Relaxed structures from a DFT study of these cases:
- C on O's site with added F near the interface of amorphous SiO2 on amorphous InGaZnO4
- C on O's site near the interface of amorphous SiO2 on amorphous InGaZnO4

They can include metastable forms and reference structures, such as a clean host or a free molecule. Learned potentials proposed many of the starting structures, and made any amorphous part.

A periodic cell (CGa20In20O149Si35Zn20, charge +6), relaxed in HSE06:
245
Lattice="11 0 0 0 11 0 0 0 26.3236" pbc="T T T"
O 6.794 4.463 0.011
Si 9.329 10.001 0.081
Zn 8.759 1.971 0.187
O 7.682 9.999 0.263
O 4.54 10.238 0.269
O 9.928 0.473 0.448
O 6.686 1.808 0.372
Zn 0.479 5.713 0.367
O 1.619 7.346 0.543
Ga 6.18 0.05 0.641
O 1.878 2.321 0.609
O 4.592 3.6 0.637
O 1.844 10.221 0.729
In 5.356 5.719 0.981
O 9.585 5.922 0.968
O 6.643 7.383 1.032
O 10.046 8.983 1.133
In 0.758 0.782 1.54
O 9.128 3.136 1.731
In 8.623 7.527 1.666
Zn 2.872 3.556 1.826
Ga 0.971 8.637 1.832
O 1.071 4.662 2.059
O 6.023 10.852 2.453
Ga 10.64 3.602 2.624
Zn 4.463 9.548 2.57
O 4.154 5.53 2.655
Zn 7.826 2.397 2.832
O 2.666 8.581 2.833
O 10.994 7.482 3.082
O 0.551 10.259 3.136
O 0.42 2.024 3.182
O 8.095 8.511 3.429
O 3.511 0.048 3.459
O 6.157 2.874 3.499
O 3.486 2.978 3.622
Zn 0.883 5.871 3.611
Zn 7.496 10.326 3.613
O 6.72 5.524 3.723
Zn 3.585 7.102 3.749
Ga 5.115 4.397 3.778
O 8.573 0.964 3.931
In 5.062 1.215 3.986
Ga 2.161 10.024 4.072
O 10.198 4.473 4.252
O 5.063 8.329 4.276
Zn 6.734 7.377 4.412
In 10.607 0.65 4.62
In 9.84 8.245 4.603
In 8.224 4.835 4.905
O 2.22 6.289 4.99
Ga 2.566 2.282 5.062
O 6.356 10.991 5.201
O 1.639 0.726 5.389
O 4.661 4.795 5.563
O 8.466 6.837 5.576
O 2.139 9.14 5.668
O 9.728 10.001 5.663
Zn 5.228 9.453 5.9
In 7.909 1.13 6.016
O 4.26 1.922 6.001
Zn 10.753 3.616 6.021
O 7.139 3.277 6.116
O 1.7 3.607 6.081
O 9.878 1.896 6.265
Ga 2.927 5.055 6.291
O 10.898 7.462 6.343
Ga 1.723 7.579 6.484
Ga 5.243 3.406 6.668
O 9.207 4.687 6.907
O 6.449 8.342 7.036
Ga 9.56 6.502 7.165
In 2.101 10.608 7.227
O 4.189 10.322 7.263
Zn 10.46 9.371 7.391
O 2.616 6.396 7.558
Ga 7.757 3.885 7.841
O 3.676 4.016 7.801
O 7.754 0.099 7.896
Ga 4.589 0.973 7.886
Zn 5.797 6.896 8.083
O 0.236 10.958 8.115
O 5.849 2.351 8.153
Ga 7.511 9.278 8.164
Zn 10.24 1.592 8.255
O 6.339 5.052 8.33
O 9.024 8.074 8.274
O 1.496 8.707 8.292
O 2.804 1.282 8.491
Ga 2.298 3.049 8.575
O 8.497 2.582 8.869
O 0.489 3.158 8.859
O 10.331 5.897 8.941
Ga 7.111 1.247 9.291
O 4.662 7.842 9.311
Zn 4.754 4.418 9.46
In 2.66 7.347 9.454
O 5.283 0.542 9.671
Ga 9.339 7.121 9.889
Ga 10.601 4.307 10.012
O 7.207 9.299 9.981
Zn 0.992 9.82 9.99
O 3.279 3.207 10.269
In 5.09 9.589 10.258
O 8.495 5.512 10.58
O 3.767 5.798 10.635
O 10.519 10.944 10.634
O 2.924 10.153 10.657
In 3.235 1.191 10.793
O 7.725 0.957 11.026
C 7.308 5.443 11.044
O 1.606 8.121 11.132
O 6.678 6.534 11.229
O 6.778 4.319 11.285
O 0.67 5.17 11.265
O 9.674 8.078 11.326
In 8.712 10.043 11.322
O 9.961 3.007 11.469
Zn 2.547 4.484 11.522
Ga 10.829 1.298 11.842
Ga 4.911 6.669 11.811
O 1.586 1.773 12.118
In 7.892 2.677 12.128
O 4.886 8.526 12.175
In 0.344 7.113 12.415
O 4.197 0.469 12.466
In 2.847 9.251 12.747
Zn 0.188 4.119 12.941
O 5.959 2.598 13.043
O 7.729 9.601 13.148
O 10.028 0.147 13.179
O 4.471 5.679 13.313
Si 5.09 1.293 13.507
O 2.201 4.505 13.465
O 10.245 5.732 13.613
O 2.251 7.191 13.57
O 10.572 8.567 13.769
Ga 5.861 9.248 13.762
O 1.473 10.466 13.845
Si 2.974 5.832 14.028
Zn 8.677 8.13 13.98
O 6.045 0.159 14.134
O 8.434 2.135 14.094
Si 10.908 10.107 14.112
In 1.952 1.675 14.238
O 0.011 2.645 14.164
Zn 7.977 0.259 14.283
O 4.048 2.13 14.478
O 6.65 7.703 14.457
In 5.155 3.934 14.613
O 4.124 9.307 14.584
Si 9.653 2.643 15.063
O 6.678 5.075 15.098
Si 9.876 5.599 15.196
O 9.29 4.142 15.497
O 8.693 6.712 15.462
O 3.451 5.581 15.567
Si 7.013 6.553 15.555
O 10.311 10.275 15.608
O 0.179 5.822 16.089
O 1.799 1.805 16.213
Si 4.084 9.584 16.213
O 9.763 1.695 16.346
O 5.462 10.35 16.544
O 7.94 10.891 16.487
Si 9.555 0.146 16.742
O 2.816 10.442 16.662
O 4.478 3.717 16.873
O 6.547 6.972 17.018
O 4.194 8.2 17.009
Si 3.536 5.065 17.128
Si 2.422 0.879 17.349
O 6.246 1.758 17.334
Si 6.551 0.16 17.377
O 2.048 4.808 17.643
Si 0.573 5.508 17.636
Si 5.242 7.35 17.905
Si 4.954 2.532 17.957
O 3.756 1.487 18.051
O 4.387 5.984 18.126
O 9.985 10.724 18.203
O 10.503 4.535 18.339
O 0.621 6.957 18.319
O 1.381 0.68 18.546
O 6.625 10.608 18.883
Si 10.915 0.65 19.188
O 10.112 2.043 19.182
O 5.823 8.097 19.211
O 5.324 3.239 19.341
Si 10.305 3.568 19.632
O 2.621 8.085 19.612
Si 1.167 7.389 19.767
Si 5.918 9.573 19.929
O 4.374 9.933 20.253
O 3.122 4.107 20.435
O 0.64 3.568 20.52
O 9.029 4.048 20.513
O 0.178 8.442 20.473
O 0.057 0.05 20.659
Si 4.695 3.915 20.672
O 1.321 6.075 20.677
O 5.316 5.395 20.922
Si 3.336 8.849 20.853
Si 1.731 4.579 21.081
O 6.675 9.631 21.343
Si 0.598 9.719 21.385
O 2.194 9.656 21.658
O 4.05 7.694 21.761
O 4.931 2.979 21.962
Si 8.758 3.929 22.097
Si 4.957 6.41 22.128
O 7.49 3.011 22.448
O 1.819 4.556 22.693
O 6.357 6.977 22.68
O 6.07 0.806 22.811
O 10.125 3.398 22.784
O 8.499 5.384 22.784
O 8.837 8.016 22.808
O 10.884 9.672 22.813
Si 6.763 10.351 22.808
Si 6.078 2.401 22.933
O 8.357 10.582 23.064
Si 7.869 6.801 23.182
O 4.242 5.503 23.297
Si 9.423 9.418 23.377
Si 2.835 4.926 23.87
O 6.107 9.516 24.025
Si 10.503 3.358 24.344
O 5.735 2.828 24.483
O 0.636 2.235 24.633
O 2.909 3.555 24.775
O 2.271 6.173 24.768
O 7.725 6.78 24.821
O 9.029 3.061 25.034
O 9.636 9.372 24.979
O 2.843 0.76 25.111
O 10.803 4.791 25.076
O 2.829 8.94 25.066
Si 2.116 2.23 25.305
In 6.199 8.184 25.48
In 8.673 5.085 25.662
Si 2.765 7.425 25.672
Si 3.02 10.335 25.898
Si 5.867 3.133 26.057
O 4.336 7.114 26.073

A periodic cell (CGa20In20O149Si35Zn20, charge +5, net moment 1 μB), relaxed in HSE06:
245
Lattice="11 0 0 0 11 0 0 0 26.3236" pbc="T T T"
Si 9.374 10.082 0.087
O 4.641 10.235 0.22
Zn 8.778 2.069 0.322
O 7.725 10.051 0.273
O 6.718 1.845 0.388
Zn 0.473 5.732 0.415
O 9.961 0.548 0.496
O 1.658 7.352 0.503
O 1.938 2.339 0.647
O 4.623 3.639 0.634
Ga 6.234 0.099 0.711
O 1.917 10.248 0.743
O 9.564 5.989 0.886
In 5.426 5.737 1.008
O 6.626 7.469 1.081
O 10.109 9.039 1.099
In 0.809 0.794 1.577
In 8.638 7.611 1.584
Ga 1.059 8.643 1.789
O 9.111 3.198 1.881
Zn 2.894 3.618 1.864
O 1.062 4.685 2.079
O 6.062 10.859 2.508
O 4.169 5.538 2.639
Zn 4.529 9.564 2.648
Ga 10.675 3.613 2.704
O 2.724 8.612 2.823
Zn 7.82 2.421 2.982
O 0.084 7.465 2.97
O 0.433 2.018 3.209
O 0.556 10.25 3.167
O 3.523 0.105 3.438
O 6.056 2.841 3.352
O 8.184 8.62 3.36
O 6.754 5.507 3.594
O 3.41 3.099 3.688
Zn 0.899 5.874 3.683
Zn 3.617 7.106 3.724
Zn 7.522 10.386 3.732
Ga 5.122 4.387 3.777
O 8.573 1.015 4.081
In 5.082 1.216 4.092
Ga 2.188 10.068 4.066
Zn 6.787 7.382 4.211
O 10.295 4.498 4.344
O 5.118 8.336 4.254
In 10.005 8.398 4.423
In 10.611 0.735 4.707
In 8.258 4.85 4.854
O 2.311 6.252 4.981
Ga 2.617 2.314 5.143
O 8.474 6.904 5.338
O 6.378 10.987 5.3
O 1.656 0.76 5.434
O 4.78 4.815 5.569
O 2.261 9.165 5.639
O 9.908 9.988 5.691
O 7.276 3.359 5.902
Zn 5.259 9.393 5.934
O 4.286 1.966 5.989
O 0.012 7.363 6.066
In 7.838 1.314 6.196
Zn 10.787 3.695 6.182
O 9.93 1.948 6.348
O 1.801 3.623 6.307
Ga 3.093 5.091 6.306
Ga 1.8 7.598 6.441
Ga 5.591 3.639 6.81
Ga 9.516 6.71 6.837
O 9.347 4.896 7.025
O 6.373 8.22 7.119
In 2.122 10.595 7.249
O 4.229 10.241 7.346
O 2.95 6.552 7.474
Zn 10.506 9.48 7.452
Ga 4.607 0.994 7.719
O 6.111 2.07 7.785
O 3.839 4.029 7.865
O 7.903 10.965 7.933
O 6.384 4.991 8.061
Zn 5.546 6.819 8.123
O 9.128 8.033 8.161
O 1.424 8.703 8.157
Ga 7.503 9.175 8.153
O 0.288 0.017 8.311
O 2.826 1.316 8.348
Zn 10.228 1.629 8.333
Ga 2.28 3.063 8.341
Ga 8.101 4.262 8.334
O 8.479 2.528 8.811
O 0.474 3.27 8.75
O 0.284 6.333 9.063
Ga 7.12 1.179 9.23
In 2.303 7.173 9.446
O 5.233 0.6 9.598
Zn 4.51 4.386 9.649
O 4.562 7.622 9.634
O 8.999 5.235 9.71
Ga 9.646 7.025 9.701
Ga 10.815 4.638 9.753
O 7.076 9.138 9.931
Zn 0.939 9.846 10.027
In 4.959 9.611 10.103
O 3.027 3.157 10.22
O 2.857 10.175 10.541
In 3.132 1.19 10.733
O 6.279 4.052 10.655
O 3.399 5.703 10.681
O 10.44 10.737 10.873
O 7.632 0.775 10.973
O 1.519 8.155 11.196
C 6.812 4.97 11.284
O 9.55 7.861 11.258
In 8.58 9.838 11.267
O 0.497 5.048 11.427
O 6.532 6.147 11.463
Zn 2.307 4.283 11.62
Ga 4.656 6.784 11.562
O 9.752 2.691 11.654
Ga 10.735 1.128 12.047
O 4.786 8.588 12.135
O 1.479 1.75 12.173
In 7.803 2.412 12.191
O 4.085 0.514 12.429
In 0.241 7.072 12.473
In 2.761 9.262 12.735
Zn 10.586 4.03 12.814
O 5.879 2.62 12.912
O 7.65 9.511 13.11
O 4.402 5.751 13.193
Si 5.03 1.298 13.447
O 9.923 0.124 13.464
O 2.292 4.32 13.578
O 2.106 7.06 13.589
O 10.035 5.702 13.672
Ga 5.785 9.223 13.705
O 10.422 8.506 13.8
O 1.382 10.332 13.819
O 6.017 0.161 14.014
Si 2.958 5.771 13.997
Zn 8.561 8.037 13.991
In 1.919 2.142 14.221
O 8.272 2.108 14.248
O 10.868 2.754 14.242
Si 10.867 10.007 14.232
Zn 7.959 0.162 14.313
O 4.087 2.163 14.485
In 5.113 3.982 14.537
O 6.575 7.728 14.529
O 4.068 9.296 14.563
O 6.633 5.082 15.062
Si 9.532 2.619 15.161
Si 9.745 5.553 15.273
O 3.503 5.567 15.538
Si 6.927 6.548 15.59
O 8.6 6.695 15.573
O 9.165 4.108 15.659
O 10.393 10.126 15.785
O 0.084 5.804 16.109
O 1.824 1.905 16.178
Si 4.037 9.608 16.179
O 9.767 1.613 16.386
O 5.434 10.368 16.471
O 7.934 10.824 16.47
O 2.783 10.486 16.631
Si 9.552 0.066 16.79
O 4.475 3.722 16.896
O 4.141 8.247 17.02
Si 3.507 5.047 17.106
O 6.433 6.905 17.056
Si 6.53 0.138 17.33
Si 2.391 0.93 17.295
O 6.232 1.736 17.314
O 2.003 4.766 17.564
Si 0.547 5.499 17.631
Si 4.944 2.516 17.944
Si 5.143 7.354 17.921
O 3.726 1.491 18.046
O 4.259 6.008 18.144
O 0.67 6.95 18.308
O 9.888 10.74 18.305
O 1.291 0.745 18.446
O 10.49 4.562 18.404
O 6.594 10.576 18.831
Si 10.88 0.685 19.202
O 5.759 8.088 19.222
O 10.065 2.074 19.271
O 5.348 3.19 19.34
O 2.658 8.1 19.616
Si 10.293 3.602 19.699
Si 1.211 7.387 19.755
Si 5.909 9.571 19.912
O 4.384 9.957 20.291
O 3.129 4.044 20.402
O 0.217 8.44 20.462
O 0.642 3.576 20.563
O 9.054 4.133 20.612
O 0.138 0.067 20.651
Si 4.705 3.882 20.652
O 1.383 6.071 20.662
O 5.293 5.378 20.875
Si 3.365 8.847 20.872
Si 1.769 4.57 21.076
O 6.714 9.645 21.297
Si 0.633 9.72 21.374
O 2.22 9.636 21.686
O 4.082 7.685 21.768
O 4.957 2.981 21.965
Si 4.997 6.394 22.097
Si 8.79 3.954 22.194
O 7.509 3.041 22.5
O 6.434 6.944 22.555
O 1.893 4.557 22.682
O 6.099 0.811 22.794
O 10.155 3.388 22.848
O 8.886 8.02 22.849
O 10.908 9.681 22.794
Si 6.79 10.354 22.768
Si 6.094 2.404 22.948
O 8.544 5.379 22.987
O 8.383 10.596 23.012
Si 7.874 6.842 23.225
O 4.319 5.496 23.294
Si 9.45 9.452 23.373
Si 2.897 4.942 23.863
O 6.147 9.471 23.95
Si 10.556 3.358 24.407
O 5.74 2.813 24.496
O 0.694 2.238 24.676
O 2.327 6.221 24.702
O 2.947 3.588 24.794
O 7.653 6.872 24.849
O 9.675 9.486 24.969
O 2.917 0.793 25.139
O 9.09 3.072 25.111
O 10.866 4.805 25.095
O 2.887 8.969 25.07
Si 2.176 2.257 25.344
In 6.142 8.293 25.538
In 8.687 5.139 25.57
Si 2.809 7.439 25.648
Si 3.093 10.359 25.906
Si 5.893 3.158 26.064
O 4.366 7.119 26.076
O 6.829 4.492 26.294

A periodic cell (CGa20In20O149Si35Zn20, charge +4), relaxed in HSE06:
245
Lattice="11 0 0 0 11 0 0 0 26.3236" pbc="T T T"
Si 9.338 10.027 0.129
O 4.682 10.237 0.138
O 7.676 10.026 0.233
O 6.731 1.845 0.345
Zn 8.794 2.064 0.382
O 9.933 0.498 0.536
Zn 0.459 5.743 0.525
O 1.657 7.36 0.497
O 4.62 3.614 0.593
Ga 6.23 0.12 0.699
O 1.967 2.319 0.668
O 1.961 10.236 0.719
In 5.383 5.733 0.896
O 9.54 5.971 0.982
O 6.621 7.441 1.082
O 10.017 8.983 1.165
In 0.831 0.752 1.563
In 8.582 7.557 1.764
Zn 2.955 3.541 1.926
Ga 1.116 8.614 1.858
O 9.145 3.161 1.956
O 1.121 4.658 2.134
O 6.106 10.89 2.494
Ga 10.726 3.591 2.75
O 4.369 5.492 2.672
Zn 4.636 9.523 2.718
O 2.807 8.549 2.833
O 0.153 7.4 3.002
Zn 7.927 2.391 3.15
O 0.679 10.192 3.101
O 0.427 1.954 3.214
O 6.144 2.907 3.326
O 3.592 0.053 3.406
O 8.234 8.572 3.561
O 3.391 2.908 3.701
Zn 3.778 7.077 3.709
Ga 5.471 4.541 3.819
Zn 0.993 5.841 3.79
Zn 7.463 10.323 3.787
O 6.98 5.664 3.885
In 5.048 1.315 4.026
Ga 2.271 10.032 4.072
O 8.596 0.899 4.17
O 5.218 8.335 4.273
O 10.398 4.452 4.407
In 10.095 8.209 4.558
In 10.647 0.673 4.699
Zn 6.918 7.485 4.758
O 2.519 6.196 4.959
In 8.454 4.946 5.11
Ga 2.619 2.249 5.202
O 6.269 0.013 5.284
O 1.694 0.672 5.449
O 4.838 4.705 5.556
O 2.701 9.171 5.648
O 8.741 6.971 5.689
O 10.477 9.848 5.657
O 7.361 3.299 5.894
Zn 5.075 9.467 5.935
O 4.288 1.902 6.034
O 0.331 7.103 6.002
Zn 10.807 3.586 6.239
In 7.807 1.24 6.251
Ga 3.159 5.007 6.298
O 9.967 1.838 6.406
O 1.794 3.574 6.358
Ga 2.047 7.62 6.417
Ga 5.68 3.602 6.803
O 6.282 8.123 6.925
O 9.465 4.841 7.078
Ga 10.027 6.661 7.189
In 2.067 10.538 7.268
O 3.184 6.494 7.474
Zn 10.033 9.822 7.495
O 8.238 10.615 7.533
O 4.328 10.231 7.65
Ga 4.531 1.069 7.777
O 6.147 2.002 7.801
O 3.821 3.923 7.849
O 6.436 5.001 7.916
Zn 5.323 6.755 7.947
Ga 7.445 9.019 8.008
O 1.68 8.635 8.064
O 2.721 1.296 8.323
Ga 8.126 4.309 8.296
O 9.061 7.99 8.305
Zn 10.188 1.581 8.392
Ga 2.168 3.044 8.381
O 0.289 10.933 8.408
O 8.431 2.572 8.874
O 0.355 3.188 8.877
O 0.078 6.445 8.861
In 2.081 7.107 9.399
Ga 6.754 1.821 9.613
Zn 4.359 4.451 9.599
O 4.749 7.592 9.626
O 6.93 9.45 9.725
O 5.048 0.86 9.766
O 8.917 5.144 9.802
Ga 9.547 6.923 9.837
In 4.792 9.672 9.803
Zn 0.832 9.905 10.066
O 2.887 3.186 10.224
Ga 10.426 4.089 10.212
O 6.028 3.707 10.318
O 3.288 5.81 10.577
O 2.796 10.203 10.572
In 3.113 1.231 10.808
O 10.258 10.898 10.814
In 8.322 10.217 11.048
O 1.322 8.22 11.093
O 7.535 1.196 11.151
C 6.657 4.439 11.197
O 0.436 5.162 11.348
O 6.341 5.629 11.367
Ga 4.717 6.795 11.414
O 9.329 7.75 11.408
Zn 2.271 4.426 11.544
O 9.895 2.91 11.633
Ga 10.65 1.219 12.056
O 4.744 8.593 12.07
O 1.431 1.67 12.19
In 7.815 2.943 12.326
In 0.197 7.115 12.467
O 3.935 0.502 12.579
In 2.769 9.288 12.687
O 7.539 9.682 12.874
O 5.747 2.645 13.042
Zn 0.093 4.136 13.1
O 4.319 5.807 13.096
Zn 8.476 8 13.29
O 9.881 0.165 13.453
O 2.098 4.552 13.481
O 2.094 7.251 13.543
Si 4.934 1.311 13.55
Ga 5.755 9.248 13.588
O 10.099 5.712 13.693
O 10.331 8.54 13.759
Si 2.906 5.912 13.917
O 1.331 10.364 13.853
O 5.946 0.174 14.087
Zn 7.892 0.263 14.134
O 8.294 2.194 14.197
O 10.907 2.616 14.233
O 6.699 7.696 14.179
Si 10.775 10.013 14.221
In 1.858 1.572 14.275
In 4.99 4.02 14.518
O 4.075 9.268 14.547
O 3.929 2.137 14.566
O 6.551 5.131 14.998
Si 9.561 2.628 15.15
Si 9.736 5.617 15.283
Si 6.943 6.621 15.402
O 3.447 5.615 15.46
O 9.239 4.125 15.627
O 8.574 6.694 15.562
O 10.372 10.159 15.78
O 0.07 5.865 16.138
Si 3.996 9.623 16.15
O 1.68 1.903 16.233
O 9.696 1.626 16.387
O 5.4 10.316 16.521
O 2.766 10.577 16.518
O 7.887 10.838 16.452
Si 9.49 0.072 16.775
O 4.428 3.753 16.83
O 6.315 7.183 16.756
Si 3.501 5.108 17.04
O 3.955 8.297 17.05
O 6.161 1.746 17.238
Si 6.498 0.153 17.306
Si 2.338 0.946 17.319
O 2.019 4.852 17.567
Si 0.537 5.533 17.647
Si 5.114 7.446 17.798
Si 4.901 2.55 17.886
O 3.669 1.546 18.04
O 4.347 6.034 18.038
O 9.851 10.736 18.286
O 10.524 4.546 18.418
O 0.62 6.972 18.353
O 1.298 0.645 18.5
O 6.575 10.658 18.834
O 5.781 8.139 19.1
Si 10.856 0.64 19.207
O 10.086 2.055 19.259
O 5.34 3.233 19.268
O 2.642 8.074 19.646
Si 10.321 3.576 19.705
Si 1.194 7.369 19.796
Si 5.914 9.589 19.867
O 4.385 9.938 20.272
O 3.141 4.029 20.398
O 0.211 8.406 20.535
O 0.666 3.524 20.576
Si 4.724 3.889 20.614
O 9.092 4.106 20.631
O 0.076 0.025 20.665
O 1.369 6.03 20.664
O 5.287 5.39 20.85
Si 3.366 8.842 20.877
Si 1.781 4.538 21.081
O 6.729 9.634 21.251
Si 0.628 9.71 21.41
O 2.225 9.654 21.68
O 4.095 7.686 21.771
O 5.019 2.967 21.902
Si 5.009 6.391 22.09
Si 8.822 3.946 22.216
O 7.555 3.01 22.51
O 6.456 6.924 22.529
O 1.907 4.538 22.683
Si 6.81 10.326 22.735
O 6.122 0.789 22.766
O 10.931 9.678 22.845
Si 6.124 2.383 22.92
O 10.182 3.406 22.9
O 8.908 8.003 22.863
O 8.554 5.374 22.981
O 8.4 10.569 22.999
Si 7.882 6.832 23.231
O 4.331 5.481 23.28
Si 9.463 9.434 23.404
Si 2.905 4.946 23.863
O 6.166 9.419 23.891
O 5.736 2.801 24.456
Si 10.562 3.384 24.467
O 0.698 2.259 24.723
O 2.334 6.238 24.673
O 2.949 3.6 24.803
O 7.651 6.864 24.85
O 2.881 8.978 25.03
O 9.668 9.462 25
O 2.929 0.805 25.12
O 9.105 3.09 25.174
O 10.871 4.833 25.158
Si 2.192 2.264 25.365
In 8.698 5.17 25.628
Si 2.797 7.457 25.627
In 6.195 8.353 25.569
Si 3.114 10.361 25.876
Si 5.899 3.143 26.027
O 4.36 7.149 26.049
O 6.818 4.49 26.252

A periodic cell (CGa20In20O149Si35Zn20, charge +4), relaxed in HSE06:
245
Lattice="11 0 0 0 11 0 0 0 26.3236" pbc="T T T"
Si 9.358 10.086 0.093
O 4.651 10.242 0.178
O 7.708 10.056 0.262
O 6.702 1.848 0.369
Zn 8.759 2.088 0.361
Zn 0.466 5.736 0.433
O 9.943 0.555 0.498
O 1.649 7.363 0.512
O 1.933 2.34 0.645
O 4.602 3.654 0.612
Ga 6.222 0.11 0.719
O 1.928 10.255 0.744
O 9.557 5.999 0.883
In 5.418 5.744 1.005
O 6.626 7.47 1.083
O 10.092 9.047 1.107
In 0.8 0.79 1.574
In 8.637 7.612 1.605
Ga 1.069 8.648 1.82
O 9.099 3.21 1.916
Zn 2.891 3.615 1.87
O 1.058 4.687 2.084
O 6.066 10.835 2.509
O 4.184 5.539 2.644
Ga 10.676 3.613 2.722
Zn 4.551 9.541 2.705
O 2.738 8.605 2.838
O 0.079 7.461 2.979
Zn 7.821 2.445 3.054
O 0.427 2.009 3.204
O 0.575 10.24 3.153
O 6.018 2.828 3.252
O 8.183 8.612 3.376
O 3.548 0.091 3.454
O 6.779 5.497 3.616
O 3.4 3.095 3.683
Zn 0.89 5.868 3.712
Zn 3.618 7.092 3.746
Zn 7.537 10.386 3.736
Ga 5.143 4.38 3.772
O 8.588 1.004 4.081
In 5.099 1.22 4.102
Ga 2.196 10.079 4.084
Zn 6.798 7.366 4.245
O 5.128 8.314 4.282
O 10.32 4.503 4.36
In 10.004 8.384 4.446
In 10.617 0.739 4.72
In 8.283 4.854 4.898
O 2.316 6.247 4.993
Ga 2.629 2.311 5.145
O 6.397 10.982 5.3
O 1.666 0.749 5.42
O 8.487 6.915 5.362
O 4.776 4.802 5.555
O 2.251 9.158 5.647
O 9.923 9.986 5.697
O 7.244 3.293 5.763
Zn 5.285 9.393 5.949
O 4.296 1.957 5.98
O 0.017 7.349 6.076
In 7.849 1.307 6.224
Zn 10.808 3.695 6.229
O 9.937 1.95 6.35
O 1.815 3.612 6.304
Ga 3.104 5.087 6.321
Ga 1.797 7.596 6.465
Ga 5.631 3.65 6.793
Ga 9.525 6.712 6.871
O 9.349 4.891 7.011
O 6.418 8.254 7.135
O 4.242 10.249 7.328
In 2.144 10.595 7.257
O 2.918 6.535 7.495
Zn 10.52 9.49 7.467
Ga 4.635 0.996 7.725
O 6.14 2.076 7.763
O 3.853 4.029 7.86
O 6.501 5.046 7.875
O 7.936 0.002 7.973
Zn 5.662 6.808 8.146
O 9.147 8.051 8.178
O 1.438 8.709 8.172
Ga 7.53 9.217 8.177
O 0.311 0.036 8.292
O 2.853 1.32 8.342
Ga 2.28 3.056 8.339
Zn 10.23 1.633 8.351
Ga 8.123 4.293 8.377
O 0.466 3.303 8.704
O 8.498 2.555 8.799
O 0.293 6.341 9.071
Ga 7.121 1.236 9.282
In 2.315 7.173 9.473
O 5.263 0.585 9.59
O 4.662 7.564 9.642
Zn 4.402 4.433 9.661
O 9.026 5.262 9.713
Ga 9.67 7.048 9.727
Ga 10.826 4.633 9.781
O 7.105 9.187 9.955
Zn 0.971 9.855 10.036
In 4.981 9.581 10.138
O 2.948 3.151 10.222
O 6.104 3.934 10.368
O 2.901 10.163 10.502
In 3.176 1.183 10.75
O 3.359 5.741 10.729
O 10.471 10.778 10.832
O 7.688 0.923 11.024
O 1.516 8.183 11.201
C 6.767 4.548 11.265
O 9.555 7.908 11.269
In 8.6 9.94 11.26
O 0.52 5.103 11.431
O 9.915 2.744 11.588
Zn 2.307 4.291 11.646
O 6.507 5.747 11.581
Ga 4.793 6.67 11.559
Ga 10.775 1.158 12.025
In 7.868 2.758 12.066
O 4.818 8.508 12.141
O 1.545 1.698 12.21
O 4.149 0.445 12.41
In 0.236 7.089 12.471
Zn 10.677 4.044 12.837
In 2.78 9.183 12.755
O 5.87 2.579 12.933
O 7.642 9.537 13.07
O 4.387 5.686 13.229
O 9.95 0.121 13.421
Si 5.039 1.265 13.457
O 2.242 4.321 13.601
O 2.112 7.059 13.581
O 10.05 5.705 13.673
Ga 5.794 9.217 13.7
O 10.405 8.498 13.811
O 1.395 10.278 13.821
Zn 8.542 8.033 13.925
Si 2.939 5.759 14.021
O 6.008 0.136 14.081
Zn 7.957 0.263 14.133
O 8.313 2.181 14.123
Si 10.867 10.001 14.219
In 1.934 2.12 14.252
O 10.897 2.754 14.255
In 5.156 3.958 14.428
O 4.069 2.125 14.485
O 6.594 7.689 14.461
O 4.075 9.26 14.572
Si 9.526 2.636 15.119
O 6.565 5.074 15.201
Si 9.744 5.562 15.268
O 9.164 4.116 15.644
O 3.438 5.608 15.568
Si 6.923 6.562 15.593
O 8.594 6.693 15.565
O 10.384 10.148 15.765
O 0.082 5.802 16.114
O 1.791 1.91 16.215
Si 4.012 9.594 16.183
O 9.703 1.62 16.345
O 5.404 10.337 16.509
O 7.903 10.814 16.466
O 2.758 10.489 16.608
Si 9.51 0.072 16.756
O 4.426 3.703 16.89
O 6.441 7.041 17.031
O 4.074 8.243 17.047
Si 3.503 5.049 17.105
Si 6.515 0.132 17.321
Si 2.376 0.919 17.306
O 6.206 1.73 17.297
O 2.005 4.794 17.614
Si 0.542 5.508 17.637
Si 4.919 2.51 17.927
Si 5.13 7.377 17.912
O 3.714 1.469 18.058
O 4.309 5.992 18.128
O 0.639 6.966 18.31
O 9.869 10.753 18.272
O 10.485 4.572 18.415
O 1.291 0.712 18.471
O 6.577 10.594 18.838
Si 10.86 0.675 19.185
O 5.726 8.102 19.231
O 10.064 2.077 19.256
O 5.33 3.186 19.326
O 2.637 8.104 19.62
Si 10.287 3.6 19.698
Si 1.191 7.389 19.754
Si 5.889 9.587 19.909
O 4.365 9.969 20.304
O 3.114 4.035 20.408
O 0.195 8.43 20.475
O 0.086 0.054 20.642
O 0.627 3.57 20.577
Si 4.693 3.878 20.639
O 9.047 4.125 20.616
O 1.369 6.066 20.65
O 5.271 5.378 20.869
Si 3.346 8.854 20.872
Si 1.756 4.57 21.075
O 6.7 9.657 21.293
Si 0.607 9.721 21.372
O 2.196 9.646 21.679
O 4.06 7.688 21.768
O 4.954 2.979 21.953
Si 4.98 6.397 22.088
Si 8.781 3.956 22.197
O 7.503 3.038 22.502
O 6.423 6.942 22.534
O 1.878 4.576 22.681
O 6.087 0.813 22.808
O 10.893 9.684 22.798
Si 6.778 10.355 22.767
Si 6.085 2.408 22.947
O 10.141 3.392 22.863
O 8.871 8.022 22.855
O 8.53 5.383 22.984
O 8.37 10.599 23.015
Si 7.853 6.845 23.224
O 4.307 5.501 23.291
Si 9.435 9.454 23.38
Si 2.885 4.95 23.864
O 6.139 9.454 23.934
Si 10.542 3.362 24.422
O 5.726 2.833 24.487
O 0.681 2.241 24.681
O 2.321 6.224 24.713
O 2.932 3.589 24.783
O 7.626 6.871 24.845
O 9.664 9.489 24.974
O 2.906 0.797 25.129
O 9.082 3.077 25.135
O 10.859 4.811 25.102
O 2.874 8.973 25.066
Si 2.166 2.26 25.344
In 8.675 5.15 25.573
In 6.136 8.32 25.557
Si 2.8 7.447 25.656
Si 3.092 10.364 25.899
Si 5.88 3.165 26.059
O 4.357 7.133 26.084
O 6.821 4.495 26.295
